{"formula": "amorphous Si3N4 with surface densities of 4.3 NH2 and 4.3 NH per nm²", "case": "dicarbonyl(cyclopentadienyl)(ethyl)ruthenium adsorbed, 1.16 nm² supercell", "xc": "optB88-vdW//r2SCAN+rVV10", "remark": "not checked against measurements; one patch of a glass that a learned potential made; the slab has a lower form", "E_ads of the molecule (negative = bound) [eV]": -0.93}
{"formula": "bare Ru(0001)", "case": "tetrakis(ethylmethylamido)hafnium adsorbed on a full inhibitor layer of (dimethylamino)trimethylsilane (bound by SiMe3(NMe2) → SiC5H14N* + ½ H2; 1.9 per nm²), 1.57 nm² cell", "xc": "optB88-vdW//r2SCAN+rVV10", "remark": "not checked against measurements", "E_ads of the molecule (negative = bound) [eV]": -0.88}
{"formula": "OH-terminated amorphous TiO2 (4.1 OH nm⁻²)", "case": "dichlorobis(cyclopentadienyl)hafnium adsorbed, 1.46 nm² supercell", "xc": "r2SCAN+rVV10", "remark": "not checked against measurements; one patch of a glass that a learned potential made", "E_ads of the molecule (negative = bound) [eV]": -1.42}
{"formula": "amorphous WO3 with an OH density of 4.1 nm⁻², as a model of native W oxide", "case": "bis(ethylcyclopentadienyl)ruthenium adsorbed on a full inhibitor layer of (dimethylamino)trimethylsilane (bound by SiMe3(NMe2) + H* → SiC3H9* + C2H7N; 2.7 per nm²), less one molecule per cell,, 1.46 nm² supercell", "xc": "r2SCAN+rVV10", "remark": "not checked against measurements; one patch of a glass that a learned potential made", "E_ads of the molecule (negative = bound) [eV]": -0.90}
{"formula": "OH-covered m-HfO2(-111) (terminal hydroxyls: 2.3 nm⁻², bridging hydroxyls: 2.3 nm⁻²)", "case": "HfCl4 adsorbed, 1.31 nm² supercell", "xc": "r2SCAN+rVV10", "remark": "not checked against measurements", "E_ads of the molecule (negative = bound) [eV]": -3.03}
{"formula": "bare TiN(100)", "case": "WF6 adsorbed on a full inhibitor layer of acetic acid (bound by AcOH → C2H3O2* + ½ H2; 5.6 per nm²), less one molecule per cell,, 1.78 nm² cell", "xc": "r2SCAN+rVV10", "remark": "not checked against measurements", "E_ads of the molecule (negative = bound) [eV]": -2.56}
{"formula": "bare molybdenum(110)", "case": "H2 adsorbed on a full inhibitor layer of methanethiol (bound by MeSH → CH3S* + ½ H2; 7.8 per nm²), 1.54 nm² supercell", "xc": "RPBE//r2SCAN+rVV10", "remark": "r2SCAN+rVV10 missed its lab check on layers' densities and losses", "E_ads of the molecule (negative = bound) [eV]": 0.02}
{"formula": "OH-terminated amorphous Al2O3 (7.2 OH nm⁻²)", "case": "MoCl5 adsorbed on a full inhibitor layer of ethanol (bound by EtOH + OH* → C2H5O* + H2O; 5.4 per nm²), less one molecule per cell,, 1.11 nm² supercell", "xc": "HSE06-D3(BJ)//r2SCAN+rVV10", "remark": "not checked against measurements; one patch of a glass that a learned potential made; the slab has a lower form", "E_ads of the molecule (negative = bound) [eV]": -0.96}
{"formula": "bare copper(111)", "case": "tetrakis(dimethylamido)hafnium adsorbed on a full inhibitor layer of butylamine (bound by BuNH2 → C4H10N* + ½ H2; 6.1 per nm²), 1.48 nm² supercell", "xc": "rev-vdW-DF2//r2SCAN+rVV10", "remark": "not checked against measurements", "E_ads of the molecule (negative = bound) [eV]": -0.41}
{"formula": "Cu2O(100) with 5.6 bridging OH per nm² (a model of copper's native oxide)", "case": "tetrakis(dimethylamido)hafnium adsorbed on a full inhibitor layer of acetylacetone (enol) (bound by Hacac + OH* → C5H7O2* + H2O; 2.8 per nm²), 1.43 nm² cell", "xc": "HSE06-D3(BJ)//r2SCAN+rVV10", "remark": "not checked against measurements", "E_ads of the molecule (negative = bound) [eV]": -0.65}
{"formula": "methylated amorphous SiO2 (a model of SiOCH), with 2.8 Si-CH3 and 1.4 OH per nm², carrying the product of O-H* + MoOF4 → O-MoOF3* + HF", "case": "H2 adsorbed, 1.45 nm² cell", "xc": "ωB97M-V//r2SCAN+rVV10", "remark": "not checked against measurements; one patch of a glass that a learned potential made; the reference surface relaxed to a lower form; the slab may have a lower form", "E_ads of the molecule (negative = bound) [eV]": -0.11}
{"formula": "bare tungsten(110)", "case": "trichloro(cyclopentadienyl)hafnium adsorbed on a full inhibitor layer of bis(dimethylamino)dimethylsilane (bound by SiMe2(NMe2)2 → SiC4H12N* + C2H6N*; 1.3 per nm²), less one molecule per cell,, 1.48 nm² supercell", "xc": "rev-vdW-DF2//r2SCAN+rVV10", "remark": "not checked against measurements; the inhibitors move aside, over an unknown barrier", "E_ads of the molecule (negative = bound) [eV]": -2.00}